Simulation summary

With r²SCAN on r²SCAN+rVV10 geometries, we obtain for a surface Hf atom (bonded to 6 O, and to Cl of the adsorbate; 1.1 Å below the adsorbate-free surface's top heavy atom; one of 2 alike) beside intact adsorbed AlCl3 on bare monoclinic HfO2(-111) (coverage 0.76 per nm²) a ground-state Bader charge of Hf of 2.64 e and a final-state Bader charge of Hf, including the core-hole charge of 2.77 e.